[HSE06 on r²SCAN geometries] low-density amorphous InGaZnO4 (4.75 g/cm³), Ga atom (bonded to 4 O; 2.26 Å from the defect) at interstitial H (charge -1; as a hydroxyl; nearest metals Ga at 2.3 Å, Zn at 2.4 Å, In at 2.6 Å, Zn at 2.9 Å and In at 3.0 Å) (remark: such values missed their lab check; a learned potential made the glass; metals trap two of the electrons, and in HSE06 such forms are almost never as stable as charge +1): ⁷¹Ga NMR quadrupolar coupling parameter C_Q = -19.2 MHz